Calculated properties

OFR2 gives Hf3Ni6Zn2Ga [Immm] (remark: doubtful: it includes the strain energy of another functional's geometry) a formation energy of -0.48 eV/atom.
GGA-PBEsol gives ScCuSe2 [P-3m1] an elastic constant C44 of 30.76 GPa, a Poisson's ratio (Hill average) of 0.322, a longitudinal speed of sound in a polycrystal of 4.755 km/s, a transverse speed of sound in a polycrystal of 2.437 km/s and an elastic Debye temperature of 307.2 K.
MACE-MPA-0 (machine-learned potential) predicts that ScZrTe [P4/nmm] has a lowest optical phonon at the zone centre (negative if imaginary) of 67.85 cm⁻¹.
PBEsol+SOC predicts that Sc3Pd2Ga [P4/mmm] (remark: doubtful: the average over energy may be far from the value at the Fermi level itself, and can even change the other way) has a density of states within about 0.2 eV of the Fermi level of 0.656 states/eV per atom.
HSE gives TiVMoTe6 [Cm] a density of states within about 0.4 eV of the Fermi level of 0.368 states/eV per atom.
r²SCAN gives ordered Mg0.25Cd0.75S0.5Te0.25Se0.25 [Cm] a static dielectric constant of 9.0.
AM05 predicts that ZrRuAl [Cmcm] has a volume of 16.8 Å³/atom.
r²SCAN gives MgZnS2 [P3m1] a computed smallest direct gap of 3.046 eV.
HISS gives Pt8NiAu [P4/m] a computed band gap of 0.00 eV.
HSE predicts that Cd4HgZnTe6 [P3m1] has a density of 5.975 g/cm³, a mean distance to the nearest neighbour of 2.796 Å, a lattice constant a of 4.584 Å, a lattice constant c of 22.62 Å and a mean distance from the Te site to its 4 nearest neighbours of 2.815 Å.
GGA-PBEsol predicts that Cu2CaGeSe4 [I-42m] has a volume of 23.5 Å³/atom.
MACE-MPA-0 (machine-learned potential) predicts that In2Ga3P3Te2Se [Pmm2] has a bulk modulus of 47 GPa.